Ni3In2Sb2 [Cm], (010) surface, 4.1 Å film / LDA (remark: doubtful: it includes the strain energy of another functional's geometry) / surface formation energy 1.22 J m-2
CdZn4Se3Te2 [R3m], (11-20) surface, 6.2 Å film / PBEsol / surface formation energy 0.30 J m-2
chalcopyrite NaPN2(110) slab [I-42d], t_film = 10.5 Å / PBEsol / surface formation energy 1.54 J m-2
Al2NP(11-20) slab [P3m1], t_film = 8.6 Å / r2SCAN / surface formation energy 0.39 J m-2